DFT results

formula  space group  method  ΔEf [eV/atom]  measured
Ti3O(CO3)5  P1  r2SCANh  -2.06  -
Ta2BS  P6_3/mmc  GGA-PBEsol  -0.92  -
pyrochlore neodymium zirconium oxide  -  r2SCAN+rVV10  -3.80  formation enthalpy -4122 kJ/mol (298 K)
GaZnAsS  Pmm2  r2SCAN+rVV10  -0.60  -
Al8In3SbP12  P1  r²SCAN  -0.52  -
Sb3Se4  C2/m  r2SCAN+rVV10  -0.18  -
SnNa2Se3  P2_1/c  r²SCAN  -0.93  -
ZnBeGe2As4  I-4  r2SCAN+rVV10  -0.22  -
SnAuCa  Imm2  r²SCAN  -0.80  -
AuCa3  Pnma  r²SCAN  -0.50  -
AlZnAg  Amm2  r²SCAN  0.00  -
Lu2O4  C2/m  r²SCAN  -3.20  -
Ta2Sc2C3  R-3m  r²SCAN  -0.76  -
NbS  P-6m2  GGA-PBEsol  -1.09  -
HfLi2TeO6  R3  r2SCAN+rVV10  -2.38  -
Al2TiO5 (dialuminium titanium pentaoxide)  Cmc2_1  r2SCAN+U  -3.33  Al2TiO5 (Cmcm): formation enthalpy -2625.5 kJ/mol (298 K)
Sc6SeO12  R-3  r²SCAN  -3.20  -
ordered Mg0.5Hg0.25Cd0.25S  I-42m  r2SCAN+rVV10  -1.07  -
wurtzite cobaltous oxide  P6_3mc  r2SCAN+U  -1.23  CoO (cubic, Fm-3m): formation enthalpy -237.9 kJ/mol (298.15 K)
akdalaite (Al5O8H)  -  HSE  -2.93  -
TiNi4GeO8  F-43m  r²SCAN  -1.80  -
ReZr10Sb5  I422  r²SCAN  -0.71  -
BaNa2Si4  Ima2  HSE  -0.18  -
LaSbO4 (lanthanum orthoantimonate)  P2_1/c  r2SCAN+rVV10  -2.65  -